DFT results

compound & space group & case & theory & result \\
\hline
Rh3Sn4 & C2/m & (100) surface, 6.3 Å film & PBEsol & surface energy 1.69 J/m2 \\
Sn2PtS6 & R-3 & sheet, 1 layer & HSE06+D3 & ionization energy 7.40 eV \\